Calculations on KAl3SnBiSb3 [P3m1] (temperature: 300) with r2SCAN yield a c-axis κ_lat at room temperature from first-principles Boltzmann transport (r²SCAN) of 1.08 W/(m·K).

Calculations on AgCd3 [P6_3/mmc, hexagonal] with r2SCAN yield a bulk modulus K of 73 GPa.

With r2SCAN+U, we obtain for MnVO4 [P-1, triclinic] a total magnetic moment per atom of 0.00 μ_B/atom.

With r2SCAN, we obtain for the CrN2(10-11) surface [P6_3/mmc, hexagonal] (non-spin-polarized) a work function φ of 4.36 eV.